Calculated properties

Be3Cd3SeTe5 (P3m1, no. 156)
functional: vdW-DF2
electron band mass: 0.10 m_0

tribarium tungstate (C2/m, no. 12)
functional: AM05
electron band mass: 0.74 m_0

K2Ta2SeS3 (P3m1)
functional: r2SCAN meta-GGA
electron band mass: 0.77 m_0

AsLiSr (P63/mmc, no. 194)
functional: optB88-vdW
electron band mass: 0.40 m_0

Cs2SbO3F (I4mm)
functional: r2SCAN meta-GGA
remark: doubtful
electron band mass: 0.50 m_0

Rb2InScS4 (P2/m)
functional: r²SCAN+D3(BJ)-ATM
electron band mass: 0.43 m_0

Cs2Mg2S4Sr (C2/m, no. 12)
functional: r2SCAN meta-GGA
electron band mass: 0.32 m_0

MgAs4O8 (P-1)
functional: r²SCAN+D3(BJ)-ATM
electron band mass: 0.94 m_0

CsInH4 (F-43m)
functional: HSE06 hybrid DFT
electron band mass: 0.68 m_0

HgZn3S3Se (P3m1)
functional: optB88-vdW+U
electron band mass: 0.13 m_0

Fr3OI (P63/mmc)
functional: DFT (PBEsol)
electron band mass: 0.24 m_0

LuZnPO (R-3m)
functional: DFT (PBEsol)
electron band mass: 0.32 m_0

AgCuO4S (I-4, no. 82)
functional: PBEsol+U+D3
electron band mass: 0.51 m_0

AuO2Sc (R-3m, no. 166)
functional: OFR2
electron band mass: 0.61 m_0

As2HgNa2Rb2 (R-3m, no. 166)
functional: mBEEF
electron band mass: 0.29 m_0

In2N4SnZn (I-42m, no. 121)
functional: mBJ
electron band mass: 0.11 m_0